Simulation summary

We ran r2SCAN on La₂RhPd₃Ge₄ in P4̄m2, No. 115 and found that its theoretical band gap is 0.0 eV.
We ran HSE06 on Tl3MnSc3S8 in R-3m and found that its theoretical band gap is 0.2 eV.
When AlPoCl in Pnnm, No. 58 is calculated with HSE06, the theoretical band gap is 3.0 eV.
We ran r²SCAN+rVV10 on Cu2SnTe3 in Cc and found that its theoretical band gap is 0.0 eV.
We ran HSE06 on Cs₂Pu₃O₈(SeO₃)₂ in P1̄, No. 2 and found that its theoretical band gap is 2.7 eV.
We ran r²SCAN+rVV10 on C₇H₅AgN₂ in P2₁/c, No. 14 and found that its theoretical band gap is 3.2 eV.
When Fr₂VSe₂S in C2/m, No. 12 is calculated with r²SCAN+rVV10, the theoretical band gap is 0.9 eV.
When C₁₃H₁₅NO₅S in P1̄, No. 2 is calculated with HSE06, the theoretical band gap is 3.5 eV.
When Au₈ZnGa₂ in P1̄, No. 2 is calculated with HSE06, the theoretical band gap is 0.0 eV.
When KNa₂TiCl₆ in P1, No. 1 is calculated with HSE06, the theoretical band gap is 2.7 eV.
We ran HSE06 on AgCuSnF₆ in P3̄1c, No. 163 and found that its theoretical band gap is 1.2 eV.
We ran r2SCAN on tetragonal ruthenium sesquisilicide in P4̄c2, No. 116 and found that its theoretical band gap is 0.5 eV. In experiments on Ru2Si3 (P-4c2), the band gap is 0.44 eV (tetragonal (high-temperature), high-temperature phase, from resistivity, resistivity vs temperature).
We ran HSE06 on Fr2Zr(PO4)2 in P-3m1 and found that its theoretical band gap is 5.9 eV.
When KHoZnSe₃ in Cmcm, No. 63 is calculated with HSE06 (remark: 4f levels left out), the theoretical band gap is 3.0 eV.
When NaInNpS₄ in Imma, No. 74 is calculated with r²SCAN+rVV10, the theoretical band gap is 1.1 eV.
When ZnInAsTe in R3m, No. 160 is calculated with GW (G0W0 from r²SCAN), the theoretical band gap is 1.1 eV.